DFT results

Ir self-diffusion along the Σ7 (321)[-111] symmetric tilt grain boundary in fcc Ir | RPBE (remark: the same calculation in r2SCAN missed its lab check) | Ir vacancy formation energy 1.33 eV | Ir self-interstitial atom formation energy 2.20 eV